{"compound": "amorphous InGaZnO4 with a surface OH density of 6.9 nm⁻²", "system": "band of the wag of CH2 bonded to C and Zn (mixed with the rock of CH3 bonded to C; one mode per cell) at the reacting site before the step O-H* + O-ZnEt* → (O)2Zn* + C2H6 (earlier: ZnEt2 binds at O-H and loses Et as C2H6), 1.2 nm² supercell", "method": "GGA-PBEsol", "remark": "not checked against measurements; one small patch, and a learned potential made the glass", "infrared intensity (per cell, field normal to the surface) [km/mol]": 20}
{"compound": "4H-SiC", "space_group": "P63mc", "system": "(Be_Si–Ti_Si) defect complex, 4H polytype, charge 0, spin 1, on the hexagonal site of Si and the quasi-cubic site of Si, about Cs symmetry, nucleus: Ti with 4 C at 1.99 to 2.06 Å, part of the defect, 4.33 Å from the atom with the most spin", "method": "HSE", "remark": "transition-metal guests' couplings missed their lab check; much of the isotropic part may be the PAW potential's error; the orbital term is left out, and may be large", "principal ⁴⁷Ti hyperfine value (smallest in size) [MHz]": -1.21, "principal ⁴⁷Ti hyperfine value (middle in size) [MHz]": -2.10, "principal ⁴⁷Ti hyperfine value (largest in size) [MHz]": -7.51, "core-polarization part of the isotropic ⁴⁷Ti hyperfine coupling [MHz]": 2.55}
{"compound": "SiH3Cl* → SiH3* + Cl* on O-precovered, Si-terminated Mo3Si(110) (17.0 O/nm²)", "system": "1.35 nm² surface supercell", "method": "r2SCAN+rVV10//rev-vdW-DF2", "remark": "the same calculation in rev-vdW-DF2 missed its lab check on clean surfaces' barriers; the layer has a lower arrangement that the search missed; the barrier may be too high, as the path starts above the reactants' lowest state; the surface itself rearranges; counts from the reactant's rearranged layer; the top may be too high, as its layer is in a higher form than the reactant's; the search may have missed a lower arrangement of the layer; may include a further rebuilding of the surface; it binds differently on the clean surface", "energy of the transition state less that on the clean surface, both relative to the gas [eV]": 4.11}
{"compound": "a bilayer of H-WSTe (S-W-Te from the bottom) in AbA AcA stacking", "system": "sites lettered from the bottom, anions in capitals", "method": "optB86b-vdW", "remark": "not checked against measurements; rough, as the gap is nearly or fully closed; sensitive to the choice of valence shells", "energy relative to AbA BaB stacking [meV per unit cell]": 79.91, "interlayer spacing between the facing atomic planes [Å]": 3.820}
{"compound": "thermal ALD of Co on Co(0001) from Co(acac)2, then H2O", "system": "doses: 10 Pa for 2 s then 100 Pa for 10 s, with 5 s purges, acac: acetylacetonate", "method": "a mean-field microkinetic model on RPBE//rev-vdW-DF2 (worse than guessing on published processes)", "remark": "this model missed its lab check; the model has no sink for the precursor's carbon, so any that stays limits growth; saturation is unsure, as dense layers rebuild the surface; no growth of Co; that may be false, as this functional puts deposition too far uphill", "net Co growth per cycle (100 °C) [atoms/nm²]": 0.00, "net Co growth per cycle (200 °C) [atoms/nm²]": 0.00, "net Co growth per cycle (300 °C) [atoms/nm²]": 0.00}
{"compound": "clean Si0.25Ge0.75(001)-2×1", "system": "band of the bend of SiH bonded to two Ge and Si (2 modes per cell) at the reacting site after the step PH3(g) → PH2* + H* (at the two atoms of one dimer (bare Si and bare Si)), 2.5 nm² cell", "method": "rev-vdW-DF2", "remark": "not checked against measurements; the product may have lower forms", "infrared intensity (per cell, field normal to the surface) [km/mol]": 0.2}
{"compound": "C diffusion along the coincidence interface of Ru(0001) with β-Si3N4(0001)", "system": "matched at 25:3 surface cells, rotated by 30°, Si3N4 strained by 2.6% and 2.6%", "method": "RPBE", "remark": "the same calculation in r2SCAN missed its lab check; an idealized interface", "segregation energy from its most stable site in bulk Ru (negative if bound) [eV]": -1.17}
{"compound": "α-GaN", "system": "(P_N–Be_i) defect complex, charge +2, Cs symmetry, local vibrational mode: the 6th highest of 6, in a phonon gap", "method": "r²SCAN", "angle of the motion from the c axis (for the defect's Be) [degrees]": 46}
{"compound": "wurtzite AlN", "space_group": "P63mc", "system": "Os_Al center, charge +3, spin 1, about C3v symmetry, nucleus: Al with 4 N at 1.85 to 2.00 Å, 3.21 Å from the atom with the most spin, mean of 6 alike", "method": "PBEsol on HSE06 geometries", "remark": "the isotropic part lacks core polarization", "isotropic ²⁷Al hyperfine coupling a [MHz]": 7.15, "axial ²⁷Al hyperfine coupling b (A∥ = a + 2b) [MHz]": 1.43}
{"compound": "MoN", "space_group": "Pnma", "system": "interstitial Os", "method": "optB86b-vdW on r2SCAN geometries", "remark": "not checked against measurements; the perfect host can distort, which makes this less sure", "solution energy (against bulk Os) [eV]": 7.94}
{"compound": "cubic Y2O3", "space_group": "Ia-3", "system": "Co_Y center, Y site, CN = 6 (O), d_avg = 2.28 Å, M = 4 μB (q = 0), 3 μB (q = -1)", "method": "DD-r2SCAN", "remark": "the host also self-traps holes; such values missed their lab check", "emission width at 0 K (hole capture at charge -1) [eV]": 0.57}
{"compound": "bond-breaking step (CH3)3CNH2* → CH3C(CH2)(CH3)NH2* + H* on chlorine-precovered rhodium (111), 6.0 Cl nm⁻²", "system": "1.01 nm² surface supercell", "method": "optB88-vdW//rev-vdW-DF2", "remark": "the same calculation in rev-vdW-DF2 missed its lab check on clean surfaces' barriers; the barrier may be too high, as the path starts above the reactants' lowest state; any barrier to entering the layer is left out", "energy of the transition state relative to the gas-phase reactant [eV]": -0.51}
{"compound": "six-coordinated surface site of GaF3(01-12)", "system": "reaction Ga(HCOO)2* + F* + HCOOH(g) → Ga(HCOO)3* + HF(g) at a top Ga atom (originally bonded to 6 F), surface unit cell of 2.01 nm²", "method": "ωB97M-V//r2SCAN+rVV10", "remark": "not checked against measurements; a state may be metastable", "reaction energy of the ligand's uptake [eV]": -0.01}
{"compound": "atomic S on the Ni/Si-terminated NiSi(010) surface", "system": "axes b < a < c, 1.7 S atoms/nm², most stable site", "method": "RPBE on rescaled rev-vdW-DF2 geometries", "remark": "the same calculation in rev-vdW-DF2 missed its lab check on pure metals", "adsorption energy (S taken from gaseous H2S minus H2, negative if exothermic) [eV]": -1.47}
{"compound": "amorphous multicomponent oxide with In, Ga and Zn cations in a mole ratio of 2:3:1", "system": "O atom (neighbours Ga at 1.87 Å (which has 6 O), In at 2.08 Å (6 O), In at 2.12 Å (5 O); 3.84 Å from the defect) at an O vacancy (charge +2; the missing O was bonded to 2 In and 2 Zn; nearest metals In at 1.8 Å, Zn at 2.0 Å, Zn at 2.3 Å, In at 3.0 Å and Ga at 3.3 Å)", "method": "LAK with a full core hole on r2SCAN geometries", "remark": "such values missed their lab check; a learned potential made the glass", "shift of the onset of the O K-edge absorption (relative to the same atom without the defect) [eV]": 0.03, "shift of the centroid of the O K-edge absorption (relative to the same atom without the defect) [eV]": 0.14}
{"compound": "amorphous multicomponent oxide with In, Ga and Zn cations in a mole ratio of 3:2:1", "system": "O atom (bonded to 3 In and 2 Zn at 2.09 to 2.48 Å), defect-free, melt-quenched sample 5", "method": "r2SCAN with semicore states", "remark": "such values missed their lab check; a learned potential made the glass", "quadrupole coupling C_Q of ¹⁷O [MHz]": -2.87}
{"compound": "formation of Hacac* and Pt(acac)* from Pt(acac)2* and H* on Pt(111)", "system": "Hacac: acetylacetone (enol), acac: acetylacetonate", "method": "RPBE//rev-vdW-DF2", "remark": "the saddle is only one stage's, and another may be higher; DFT didn't follow the whole path", "activation barrier from the separately adsorbed reactants [eV]": 1.58}
{"compound": "interstitial O atom near the interface of an Al2O3 layer on Si(001)", "system": "5.2 Å into the amorphous Al2O3 from interface 2, the lower (001) face of Si against Al2O3, bonded to 2 Al + 1 O at charge 0, bonded to 3 Al at charge -2, Fermi level at the VBM of Si, against O2 molecules", "method": "HISS", "remark": "one site in one model; not checked against measurements", "formation energy (charge 0) [eV]": 0.29}
{"compound": "gaseous Rh(O2CH)2", "system": "name: bis(formato)rhodium", "method": "binary-encounter-Bethe (BEB) theory on G0W0 levels//ωB97X-D3(BJ)", "remark": "not checked against measurements", "peak total electron-impact ionization cross section [Å²]": 16.1, "electron energy at the peak of the ionization cross section [eV]": 90}
{"compound": "amorphous multicomponent oxide with In, Ga and Zn cations in a mole ratio of 4:2:3", "system": "metal with a share of the trapped electrons at an O vacancy holding one H (charge -1; with two electrons trapped on metals)", "method": "r2SCAN ΔSCF", "remark": "not checked against measurements; a learned potential made the glass; most sites may ionize in a larger cell; some sites include a lasting rearrangement of the glass; most sites are probably less stable than at charge +1", "scatter (1σ) of the core-level Ga 2p binding-energy shift (over 5 sites where that is Ga) [eV]": 0.16, "scatter (1σ) of the core-level In 3d binding-energy shift (over 27 sites where that is In) [eV]": 0.28}
{"compound": "GaAs(110)-supported Sb_5 cluster (bare support)", "system": "lowest total energy among the structures sampled, no cluster-surface reaction", "method": "GGA-PBEsol", "remark": "the same calculation in r2SCAN+rVV10 missed its lab check", "binding energy per atom against isolated adatoms (positive if bound) [eV]": 0.79, "energy to detach one atom as an isolated adatom [eV]": 0.54, "binding energy per atom against free atoms (positive if bound) [eV]": 3.01, "energy to split into adsorbed clusters of 3 and 2 atoms [eV]": 1.41}
{"compound": "α-cristobalite SiO2(101) with 4.9 single silanols per nm²", "system": "reaction O-SbCl2* + Sb(SiMe3)3 → O-SbCl(Sb(SiMe3)2)* + SiMe3Cl (ligand swap with a co-reactant; following O-H* + SbCl3 → O-SbCl2* + HCl; the grafted Sb is bonded to one O of the surface), 1.63 nm² cell", "method": "transition-state theory on ωB97M-V//r2SCAN+rVV10", "remark": "not checked against measurements", "log10 of the rate constant of crossing the barrier in s⁻¹ (from the adsorbed state, 100 °C)": 0.8, "log10 of the rate constant of crossing the barrier in s⁻¹ (from the adsorbed state, 200 °C)": 3.3, "log10 of the rate constant of crossing the barrier in s⁻¹ (from the adsorbed state, 300 °C)": 4.9, "log10 of the rate constant of crossing the barrier in s⁻¹ (from the adsorbed state, 400 °C)": 6.0}
{"compound": "amorphous multicomponent oxide with In, Ga and Zn cations in a mole ratio of 3:1:1", "system": "In atom (with a share of the trapped electrons; neighbours O at 2.06, 2.14 and 2.15 Å; nearest metal In at 2.80 Å; 5.17 Å from the defect) at interstitial H (charge -1; as a hydroxyl; nearest metals Zn at 2.3 Å, In at 2.4 Å, In at 2.5 Å, In at 3.0 Å and In at 3.2 Å)", "method": "LAK on r2SCAN geometries", "remark": "such values missed their lab check, which had only other elements; a learned potential made the glass; it may ionize in a larger cell; metals trap two of the electrons, and in HSE06 such forms are almost never as stable as charge +1; the sign means little, as η is near 1", "quadrupole coupling C_Q of ¹¹⁵In [MHz]": -296, "field-gradient asymmetry η": 0.95}
{"compound": "a shorted capacitor of wurtzite Al0.86B0.14N (0001) between Al(111) electrodes", "system": "8 cation planes thick, ordered alloy with zigzag chains of the rarer cation, fcc Al strained to fit the film, abrupt single-domain model", "method": "LDA on r2SCAN+rVV10 geometries", "remark": "the same calculation in HSE06 missed its lab check; the electrode is strained by up to 5.2%; an electrode reconstructed", "electron barrier (interface that the polarization points away from) [eV]": 2.33, "electron barrier (interface that the polarization points toward) [eV]": 2.35, "hole barrier (interface that the polarization points away from) [eV]": 2.24, "hole barrier (interface that the polarization points toward) [eV]": 2.21}
{"compound": "the reactant complex of the gas-phase protolysis Ga(C2H5)(CH3O)2 + CH3OH → Ga(CH3O)3 + C2H6", "system": "singlet", "method": "PBE0-D3(BJ)//ωB97X-D3(BJ)", "remark": "not checked against measurements", "enthalpy at 298 K relative to the separated reactants [kJ/mol]": -64.3}
{"compound": "gallium zinc oxide (amorphous, 2 Ga per 1 Zn)", "system": "O atom (bonded to 2 Ga and 2 Zn; 3.40 Å from the defect) at interstitial H (charge +1; as a hydroxyl; nearest metals Zn at 2.4 Å, Ga at 2.4 Å, Ga at 2.5 Å, Zn at 2.6 Å and Ga at 2.7 Å)", "method": "r²SCAN", "remark": "not checked against measurements; a learned potential made the glass; without the cell's charged background, about 0.2 eV higher per unit of positive charge; with the core hole its sign may differ", "initial-state O 1s binding-energy shift (relative to its element's mean in the defect-free film) [eV]": 0.07, "initial-state O 1s binding-energy shift (relative to the same atom without the defect) [eV]": 0.15}
{"compound": "α-Al2O3", "space_group": "R-3c", "system": "interstitial W, net spin 1 μB at charge +5 and 0 μB at charge +4", "method": "HSE", "remark": "one charge is never the lowest (negative U); the same atoms are lower as another defect; it has rearranged away from the named sites; an unsure charge correction", "mass-weighted displacement ΔQ between the charge states (+5/+4) [amu^½ Å]": 4.72, "largest displacement of an atom between the charge states (+5/+4) [Å]": 0.83}
{"compound": "CH3CH2I* → C2H5* + I* on Ru(0001) precovered with 5.9 CH3/nm²", "system": "1.02 nm² surface supercell", "method": "rev-vdW-DF2", "remark": "this method missed its lab check on clean surfaces' barriers", "activation barrier from the adsorbed reactant [eV]": 0.17, "reverse activation barrier from the separately adsorbed products [eV]": 1.74, "energy of the transition state less that on the clean surface, both relative to the gas [eV]": 0.67}
{"compound": "GaP", "space_group": "F-43m", "system": "substitutional Ni on the Ga site at the Ga-core 30° Shockley partial, Burgers vector 1/6⟨112⟩, line along ⟨110⟩, glide plane (111), core structure: glide set, with its core atoms paired along the line, one defect per 15.4 Å of line", "method": "r²SCAN", "remark": "this method missed its lab check in Si", "binding energy to the dislocation (positive if they attract, Fermi level 0.42 eV above the valence band) [eV]": 0.92, "binding energy to the dislocation (positive if they attract, Fermi level 1.47 eV above the valence band) [eV]": -0.16}
{"compound": "w-ZnO with 12.5% Y and 6.25% compensating vacancies on the cation sublattice", "system": "zero pressure, single Zn39Y6O48 SQS realization, uniform (no nucleation or domain walls) switching through the layered hexagonal structure", "method": "r2SCAN+rVV10", "remark": "includes an atom's hop to another site", "volume per cation site (at the transition state) [Å³]": 22.97, "c/a ratio (at the transition state)": 1.294, "calculated band gap (at the transition state) [eV]": 1.58}
{"compound": "hydroxylated (-111) surface of monoclinic HfO2 (2.3 terminal OH/nm², 2.3 bridging OH/nm², 2.3 H2O/nm²)", "system": "N atom (bonded to 2 C, and to Hf of the surface) of intact adsorbed pyridine, areal coverage of 0.76 per square nanometer", "method": "r2SCAN ΔSCF on r2SCAN+rVV10 geometries", "remark": "its lab check passed, but had no case like this", "core-level N 1s binding energy (from the vacuum level of the adsorbate-free surface, calibrated to one measured line) [eV]": 404.91}
{"compound": "ZrHfO4", "space_group": "Pc", "system": "(La_Hf–Ti_Hf) defect complex, polar orthorhombic phase, Hf and Zr in alternate (001) planes, charge 0, spin 1/2, about C1 symmetry, nucleus: O with 1 Hf at 2.13 Å, 1 Ti at 2.16 Å, 1 O at 2.23 Å and 1 Zr at 2.26 Å, with the most spin", "method": "DD-PBE0 on HSE06 geometries", "remark": "a lower, rearranged state exists", "isotropic ¹⁷O hyperfine coupling a [MHz]": -57.4, "axial ¹⁷O hyperfine coupling b (A∥ = a + 2b) [MHz]": -95.3, "quadrupole coupling eQVzz/h of ¹⁷O [MHz]": -9.20, "net spin on the atom (in its Voronoi cell) [electrons]": 0.606}